Simulation summary

compound  space group  method  remark  result
Mn3Fe2B2  Amm2, #38  DFT (r2SCAN)  the magnetic order is undecided  maximum local moment m_max 3.16 Bohr magnetons; saturation magnetic polarisation Js 0.00 T; magnitude of the spin polarization at the Fermi level 0.0 %; FM stabilisation energy against the most favourable competing order -116 meV per magnetic atom
W2Co3Ni3  P63/mmc, #194  DFT (r2SCAN)  -  bulk modulus B0 283 GPa
A15 Mo3Re  -  DFT (r2SCAN)  -  theoretical density 12.66 g/cm³; signed distance to the hull of all other phases (positive above) 14 meV/atom; cohesive energy 6.10 eV atom⁻¹; DOS at the Fermi level 0.74 per eV per atom
BiAlBr6  P-1, #2  r2SCAN+rVV10  -  theoretical density 4.57 g/cm³; signed distance to the hull of all other phases (positive above) 1 meV/atom; cohesive energy 2.93 eV atom⁻¹